Calculated properties

* In2AgNaSe4 (R-3m), temperature: 300: r2SCAN+rVV10 lattice thermal conductivity along c at 300 K by the Boltzmann equation in r2SCAN 0.64 W/(m K)
* β-B2O3, temperature: 300: DFT-r2SCAN lattice thermal conductivity along c at 300 K by the Boltzmann equation in r2SCAN 113.21 W/(m K), ratio of the lattice thermal conductivity to the linear expansion at 300 K in r2SCAN 29.66 MW/m; vs expt.: B2O3 (amorphous): thermal conductivity 0.58 W/(m K) (300 K)
* Al2GeSe (I-42d), temperature: 300, grain: 20: r2SCAN+rVV10 lattice thermal conductivity along c at 300 K by the Boltzmann equation in r2SCAN 23.37 W/(m K)
* K2NaAgAl4S8 (P212121), temperature: 300: r2SCAN+rVV10 lattice thermal conductivity along c at 300 K by the Boltzmann equation in r2SCAN 0.81 W/(m K)
* Be10O7N2 (P3m1), temperature: 300, grain: 20: DFT-r2SCAN lattice thermal conductivity along c at 300 K by the Boltzmann equation in r2SCAN 71.44 W/(m K)
* PtSr4As2 (I-42d), temperature: 300: r2SCAN+rVV10 lattice thermal conductivity along c at 300 K by the Boltzmann equation in r2SCAN 1.35 W/(m K)
* Cu3VSeS3 (R3m), temperature: 300, grain: 50: r2SCAN+rVV10 lattice thermal conductivity along c at 300 K by the Boltzmann equation in r2SCAN 11.58 W/(m K), share of the lattice thermal conductivity in r2SCAN with dispersion forces at 300 K that is left in grains of 50 nm 30 %
* GaScLa2O6 (P2_1/c), temperature: 300: DFT-r2SCAN lattice thermal conductivity along c at 300 K by the Boltzmann equation in r2SCAN 4.84 W/(m K)
* AuLuO2 (R-3m), temperature: 300: DFT-r2SCAN lattice thermal conductivity along c at 300 K by the Boltzmann equation in r2SCAN 5.54 W/(m K)
* Be2ZnO3 (Cmc2_1), temperature: 300: DFT-r2SCAN lattice thermal conductivity along c at 300 K by the Boltzmann equation in r2SCAN 34.13 W/(m K)
* Zr4MgN6 (C2/m), temperature: 300: DFT-r2SCAN lattice thermal conductivity along c at 300 K by the Boltzmann equation in r2SCAN 5.82 W/(m K)
* Be26ZnO27 (F-43m), temperature: 300: DFT-r2SCAN lattice thermal conductivity along c at 300 K by the Boltzmann equation in r2SCAN 84.39 W/(m K)
* MgAlCH (R-3m), temperature: 300: DFT-r2SCAN lattice thermal conductivity along c at 300 K by the Boltzmann equation in r2SCAN 7.18 W/(m K)
* ZnBeSi2N4 (I-4), temperature: 300, grain: 20: DFT-r2SCAN lattice thermal conductivity along c at 300 K by the Boltzmann equation in r2SCAN 59.97 W/(m K)
* Be2BAsSeS (P3m1), temperature: 300: DFT-r2SCAN lattice thermal conductivity along c at 300 K by the Boltzmann equation in r2SCAN 59.07 W/(m K)
* SnAl3KP4 (P3m1), temperature: 300: r2SCAN+rVV10 lattice thermal conductivity along c at 300 K by the Boltzmann equation in r2SCAN 2.60 W/(m K)
* BeO (F-43m), temperature: 300, grain: 2: r2SCAN+rVV10 lattice thermal conductivity along c at 300 K by the Boltzmann equation in r2SCAN 470.51 W/(m K); vs expt.: BeO (P63mc): thermal conductivity 250 W/(m K) (substrate)
* Zr2NdLaO7 (Imma), temperature: 300: DFT-r2SCAN lattice thermal conductivity along c at 300 K by the Boltzmann equation in r2SCAN 1.32 W/(m K)
* CsLu(SeO3)Br2 (P21/c), temperature: 300: DFT-r2SCAN lattice thermal conductivity along c at 300 K by the Boltzmann equation in r2SCAN 0.22 W/(m K)
* Be7SiN6 (Pmm2), temperature: 300: DFT-r2SCAN lattice thermal conductivity along c at 300 K by the Boltzmann equation in r2SCAN 35.78 W/(m K)
* Al3Ga2YLa2O12 (I4_1/acd), temperature: 300: DFT-r2SCAN lattice thermal conductivity along c at 300 K by the Boltzmann equation in r2SCAN 7.51 W/(m K)
* La2GaAlO6 (R-3), temperature: 300: DFT-r2SCAN lattice thermal conductivity along c at 300 K by the Boltzmann equation in r2SCAN 5.62 W/(m K)
* WTaKSi4N8 (Pmm2), temperature: 300: DFT-r2SCAN lattice thermal conductivity along c at 300 K by the Boltzmann equation in r2SCAN 71.97 W/(m K)
* MgZnO2 (R-3m), temperature: 300, grain: 20: DFT-r2SCAN lattice thermal conductivity along c at 300 K by the Boltzmann equation in r2SCAN 9.97 W/(m K)
* InRbSb4 (C2), temperature: 300: r2SCAN+rVV10 lattice thermal conductivity along c at 300 K by the Boltzmann equation in r2SCAN 0.42 W/(m K)
* Rh3LaO6 (C2/m), temperature: 300: DFT-r2SCAN lattice thermal conductivity along c at 300 K by the Boltzmann equation in r2SCAN 9.58 W/(m K)
* LiVO3 (P21/c), temperature: 300: DFT-r2SCAN lattice thermal conductivity along c at 300 K by the Boltzmann equation in r2SCAN 1.20 W/(m K)
* PtSiS (Pca2_1), temperature: 300: r2SCAN+rVV10 lattice thermal conductivity along c at 300 K by the Boltzmann equation in r2SCAN 44.31 W/(m K)
* BeHgSe2 (I-42d), temperature: 300: DFT-r2SCAN lattice thermal conductivity along c at 300 K by the Boltzmann equation in r2SCAN 1.42 W/(m K)
* ZnInAl2As3Se (Pm), temperature: 300: DFT-r2SCAN lattice thermal conductivity along c at 300 K by the Boltzmann equation in r2SCAN 10.27 W/(m K)
* RuZrTe (F-43m), temperature: 300: DFT-r2SCAN lattice thermal conductivity along c at 300 K by the Boltzmann equation in r2SCAN 18.35 W/(m K)
* SnCo2Zr2Te (I-42d), temperature: 300: r2SCAN+rVV10 lattice thermal conductivity along c at 300 K by the Boltzmann equation in r2SCAN 17.49 W/(m K)